DFT results

When ordered AlP0.2As0.2Sb0.6 (R3m) is calculated with MACE-MPA-0 (machine-learned potential) (remark: without LO-TO splitting), the highest-frequency Γ mode without LO–TO splitting is 390 cm-1. When NbVO5 (Pnma) is calculated with mBEEF (remark: doubtful: it includes the strain energy of another functional's geometry), the ΔE_f is -2.8 eV/atom. When the Ti4SnTe8(001) surface (F-43m) (5.6 Å film) is calculated with PBEsol, the ionization potential is 4.7 eV. When the Fe8Sn(001) surface (I4/mmm) (3.6 Å film) is calculated with LDA, the electronic density of states near the Fermi level (within about 0.2 eV) is 1.104 states/eV per atom, the degree of spin polarisation around E_F is -64.83 % and the largest local spin magnetic moment μ_spin is 2.608 μB. When Zr2Ru3NiSiGe2 (Pm) is calculated with PET-OMat-S (machine-learned potential) (remark: doubtful: the cell and its end members may not have kept one structure), the energy of mixing ΔE_mix (reference states: Zr2Ru3NiSi3 and Zr2Ru3NiGe3, both in space group Amm2) is 6.649 meV per atom. When the (11-20) surface of BaAlSnH (P3m1) (9.1 Å film) is calculated with PBEsol, the conduction band minimum below the vacuum level is 3.5 eV. We ran LDA on the Ba2ZnAl(11-20) surface (R3m) (8.9 Å film) and found that its electronic density of states near the Fermi level (within about 0.2 eV) is 1.235 states/eV per atom. We ran r2SCAN on TiFe3C (Pm-3m) and found that its electronic density of states near the Fermi level (within about 0.4 eV) is 0.542 states/eV per atom. We ran PBEsol on a free-standing 2D crystal of InSiS3 and found that its average electron effective mass is 0.27 m_e. When neutral interstitial hydrogen (H_i) in IrPd3Ni4Si8 (Cm) (32-atom cell) is calculated with r2SCAN, the electronic density of states near the Fermi level (within about 0.4 eV) is 0.281 states/eV per atom. When Ti substituting for V in VRh3 (Pm-3m) (1 in 8) is calculated with HSE06, the substitution energy E_sub is -1.3 eV. When the (100) surface of RuCo2CuAl4 (I4/mmm) (5.9 Å film) is calculated with PBEsol+DMFT, the long-time d-shell moment in the paramagnet (maximum over sites) is 0.496 μB, the largest equal-time local magnetic moment of any d shell is 1.422 μB and the QP mass enhancement is 1.565. When the PdNi5(10-10) surface (P-62m) (3.8 Å film) is calculated with PBEsol+DMFT, the long-time d-shell moment in the paramagnet (maximum over sites) is 0.801 μB, the largest equal-time local magnetic moment of any d shell is 1.039 μB and the QP mass enhancement is 4.194. When copper at the magnesium position (CuMg) in ordered Mg0.25Cd0.75S (P3m1) (1 in 4) is calculated with LDA (remark: doubtful: the moment doesn't fit the electron count, so bands are partly filled on this k-mesh), the net spin magnetic moment per cell is 0.845 μB and the largest local spin magnetic moment μ_spin is 0.289 μB. When a free-standing 2D crystal of MnRuSe2 (P-4m2) (1 layer) is calculated with rVV10, the E_vac − E_F is 4.3 eV. We ran r2SCAN+SOC on a neutral In vacancy in BaAg2InSe4 (I-42m) (32-atom cell, from the pure elements) (remark: doubtful: it includes the strain energy of another functional's geometry) and found that its formation energy is 4.2 eV.